Computed values

| Formula | Symmetry | System | Theory | Surface energy [J/m2] |
|---|---|---|---|---|
| B2 ScIr | - | (110) face, 6.8 Å film | r2SCAN+rVV10 | 2.3 |
| NbCo5 | Cmmm | (100) surface, 5.3 Å film | r2SCAN | 2.5 |